First-principles data

When MgCu2HfO4 (space group P-6m2) is calculated with MS2 (remark: doubtful: it includes the strain energy of another functional's geometry), the E_form is -1.77 eV/atom.

When Zn6S5Te (space group P3m1, No. 156) is calculated with DFT (PBE), the average volume per atom is 21.6 A^3/atom.

When PbCs2F6 (space group Fm-3m, No. 225) (at p = 2 GPa) is calculated with revTPSS, the theoretical band gap is 4.14 eV.

We ran SevenNet-l3i5+D3(BJ) (machine-learned potential) on AlInPSb (space group Pmm2, No. 25) (under biaxial strain of +1.5% in the (010) plane, other dimensions fixed) and found that its E_strain is 5.379 meV per atom and its average of the two in-plane principal stresses (tension taken as positive) is 2.052 GPa.

When ZrSiC2 (space group R3m, No. 160) (at p = 7.5 GPa) is calculated with LAK, the electron effective mass is 0.73 m_0.

When WNbRbO6 (space group Imma, No. 74) (with the lattice vectors of CsNbWO6) is calculated with DFT (PBEsol), the mean NN distance is 2.050 Å and the ⟨d_NN⟩ (Rb site, 18-fold coordination) is 3.581 Å.

When Sn3BaO4 (space group Cm, No. 8) (with the lattice vectors of PbSn3O4) is calculated with rev-vdW-DF2, the theoretical lowest direct bandgap is 0.976 eV.

We ran DFT (PBE) on NbTaC (space group P3m1, No. 156) and found that its DOS within ~0.2 eV of E_F is 0.292 states/eV per atom.

We ran PET-OMAD-S (machine-learned potential) on Zn2Mg2STe3 (space group Pm, No. 6) and found that its average volume per atom is 27.9 A^3/atom.

We ran DFT (PBEsol) on Zn2CdMgO4 (space group Amm2, No. 38) (uniaxial [010] strain of +1.6%) and found that its electron effective mass is 0.17 m_0.

We ran DFT (PBEsol) on AlGaAs2 (space group P3m1, No. 156) and found that its theoretical lowest direct bandgap is 0.792 eV.

When SbGe2BiSe5 (space group P3m1) is calculated with rev-vdW-DF2, the average volume per atom is 25.9 A^3/atom.